Computed values

1. In3AlO6 in R3, neutral Al vacancy, 40-atom cell, from the pure elements: MACE-MPA-0 (machine-learned potential) defect formation enthalpy ΔHf 10.75 eV